Calculated properties

crystal  system  method  remark  result
oxygen–lanthanum neutral-atom pair in isolation  in the lowest electronic state located  scalar-relativistic r²SCAN  the basis may hold a barely bound electron too tightly  energy gap between the two lowest electronic configurations found at 0.35 Å 0.29 eV
an isolated pair of neutral Si and Co atoms  lowest electronic state found  scalar-relativistic r²SCAN  -  energy gap between the two lowest electronic configurations found at 0.45 Å 0.15 eV; energy gap between the two lowest electronic configurations found at 0.6 Å 0.19 eV; energy gap between the two lowest electronic configurations found at 0.9 Å 0.33 eV; energy gap between the two lowest electronic configurations found at 1 Å 0.36 eV; energy gap between the two lowest electronic configurations found at 1.1 Å 0.14 eV; energy gap between the two lowest electronic configurations found at 1.2 Å 0.64 eV
carbon–fluorine neutral-atom pair in isolation  in the lowest electronic state located  scalar-relativistic r²SCAN  -  energy gap between the two lowest electronic configurations found at 0.05 Å 0.13 eV; energy gap between the two lowest electronic configurations found at 0.1 Å 0.64 eV; energy gap between the two lowest electronic configurations found at 0.125 Å 0.11 eV; energy gap between the two lowest electronic configurations found at 0.15 Å 0.27 eV; energy gap between the two lowest electronic configurations found at 0.2 Å 0.73 eV; energy gap between the two lowest electronic configurations found at 0.25 Å 0.95 eV
lithium–niobium neutral-atom pair in isolation  in the lowest electronic state located  scalar-relativistic r²SCAN  -  energy gap between the two lowest electronic configurations found at 0.35 Å 0.12 eV; energy gap between the two lowest electronic configurations found at 0.4 Å 0.13 eV; energy gap between the two lowest electronic configurations found at 0.45 Å 0.44 eV; energy gap between the two lowest electronic configurations found at 0.5 Å 0.02 eV; energy gap between the two lowest electronic configurations found at 0.6 Å 0.66 eV; energy gap between the two lowest electronic configurations found at 0.8 Å 0.98 eV
chromium–bromine neutral-atom pair in isolation  in the lowest electronic state located  scalar-relativistic r²SCAN  -  energy gap between the two lowest electronic configurations found at 0.8 Å 0.68 eV; energy gap between the two lowest electronic configurations found at 1 Å 0.08 eV; energy gap between the two lowest electronic configurations found at 1.1 Å 0.15 eV; energy gap between the two lowest electronic configurations found at 1.2 Å 0.08 eV; energy gap between the two lowest electronic configurations found at 1.3 Å 0.16 eV; energy gap between the two lowest electronic configurations found at 1.4 Å 0.37 eV
an isolated pair of neutral Na and P atoms  lowest electronic state found  scalar-relativistic r²SCAN  -  energy gap between the two lowest electronic configurations found at 0.8 Å 0.63 eV; energy gap between the two lowest electronic configurations found at 0.9 Å 0.68 eV; energy gap between the two lowest electronic configurations found at 1 Å 0.81 eV; energy gap between the two lowest electronic configurations found at 1.1 Å 0.93 eV; energy gap between the two lowest electronic configurations found at 1.2 Å 0.96 eV; energy gap between the two lowest electronic configurations found at 1.3 Å 0.86 eV
palladium–tantalum neutral-atom pair in isolation  in the lowest electronic state located  scalar-relativistic r²SCAN  -  energy gap between the two lowest electronic configurations found at 0.4 Å 0.39 eV; energy gap between the two lowest electronic configurations found at 0.45 Å 0.61 eV; energy gap between the two lowest electronic configurations found at 0.5 Å 0.99 eV; energy gap between the two lowest electronic configurations found at 0.6 Å 0.16 eV; energy gap between the two lowest electronic configurations found at 0.7 Å 0.28 eV; energy gap between the two lowest electronic configurations found at 0.8 Å 0.14 eV
an isolated pair of neutral B and Cd atoms  lowest electronic state found  scalar-relativistic r²SCAN  -  energy gap between the two lowest electronic configurations found at 1.3 Å 0.41 eV; energy gap between the two lowest electronic configurations found at 1.4 Å 0.35 eV; energy gap between the two lowest electronic configurations found at 1.5 Å 0.25 eV; energy gap between the two lowest electronic configurations found at 1.6 Å 0.11 eV; energy gap between the two lowest electronic configurations found at 1.8 Å 0.25 eV; energy gap between the two lowest electronic configurations found at 2 Å 0.65 eV
aluminum–rhodium neutral-atom pair in isolation  in the lowest electronic state located  scalar-relativistic r²SCAN  -  energy gap between the two lowest electronic configurations found at 1.8 Å 0.37 eV; energy gap between the two lowest electronic configurations found at 2 Å 0.01 eV
an isolated pair of neutral W atoms  lowest electronic state found  scalar-relativistic r²SCAN  -  energy gap between the two lowest electronic configurations found at 1 Å 0.28 eV; energy gap between the two lowest electronic configurations found at 1.1 Å 0.31 eV; energy gap between the two lowest electronic configurations found at 1.2 Å 0.33 eV; energy gap between the two lowest electronic configurations found at 1.3 Å 0.37 eV; energy gap between the two lowest electronic configurations found at 1.4 Å 0.46 eV; energy gap between the two lowest electronic configurations found at 1.5 Å 0.62 eV
titanium–thallium neutral-atom pair in isolation  in the lowest electronic state located  scalar-relativistic r²SCAN  -  energy gap between the two lowest electronic configurations found at 0.7 Å 0.43 eV; energy gap between the two lowest electronic configurations found at 0.8 Å 0.19 eV; energy gap between the two lowest electronic configurations found at 0.9 Å 0.50 eV; energy gap between the two lowest electronic configurations found at 1 Å 0.54 eV; energy gap between the two lowest electronic configurations found at 1.1 Å 0.14 eV; energy gap between the two lowest electronic configurations found at 1.2 Å 0.29 eV
ruthenium–mercury neutral-atom pair in isolation  in the lowest electronic state located  scalar-relativistic r²SCAN  -  energy gap between the two lowest electronic configurations found at 1 Å 0.71 eV; energy gap between the two lowest electronic configurations found at 1.1 Å 0.45 eV; energy gap between the two lowest electronic configurations found at 1.2 Å 0.14 eV; energy gap between the two lowest electronic configurations found at 1.3 Å 0.41 eV; energy gap between the two lowest electronic configurations found at 1.4 Å 0.33 eV; energy gap between the two lowest electronic configurations found at 1.5 Å 0.10 eV